DFT results

ordered Sr2ZrGe0.5Si0.5O6 in #148, (3-1-24) surface
functional: DFT (r2SCAN)
surface energy per unit area: 1.40 J m-2

EuUS2 in R-3m
functional: DFT (r2SCAN)
volume per atom: 23.4 Å³ per atom

berlinite (aluminum phosphate), (01-12) surface
functional: HSE06, as a correction to r2SCAN+rVV10
HSE06 ionisation potential (IP): 9.13 eV
HSE06 electron affinity: 1.30 eV

LiMg4Zn2AlO8 in #139
functional: hybrid DFT (HSE06)
theoretical energy gap: 4.51 eV

ordered Rb2SrTa1.5Nb0.5O7 in #38
functional: hybrid DFT (HSE06)
theoretical E_g (with SOC): 3.25 eV

BaSrPt in #166
functional: rev-vdW-DF2
net spin moment: 0.00 μB per atom

Cs2AgVTe4 in Fddd, neutral Ag vacancy
functional: r2SCAN+rVV10
vacancy-induced change in total magnetic moment: 0.00 Bohr magnetons

TaW2Pd in #129
functional: DFT (r2SCAN)
mean linear thermal expansion coefficient at 300 K within the full quasi-harmonic approximation (r2SCAN): 5.9 ppm/°C
degree of cancellation of the positive thermal expansivity contribution by negative-γ phonon modes at T = 300 K (r2SCAN meta-GGA): 0.00 %
lowest principal thermal expansivity at 300 K from r²SCAN: 4.3 ppm/°C
maximum coefficient of linear thermal expansion in any direction at 300 K (r2SCAN): 8.6 ppm/°C

K2Zn3Se4 in #72
functional: hybrid DFT (HSE06)
volume per atom: 26.4 Å³ per atom

Pb3TiO6 in #9
functional: r2SCAN+rVV10
net spin moment: 0.00 μB per atom

ordered In0.75Al0.25As in #38
functional: hybrid DFT (HSE06)
theoretical min. direct gap: 0.84 eV
theoretical E_g (with SOC): 0.74 eV
ρ_calc: 5.16 g/cm³
decomposition energy (negative if stable): 17 meV atom⁻¹

ScTiCN in #129
functional: DFT (r2SCAN)
theoretical energy gap: 0.00 eV